First-principles data

When Be4Te3O [P-43m, No. 215] is calculated with AM05, the minimum optical phonon frequency ω_min at the Γ point (imaginary modes negative) is 98.54 cm-1.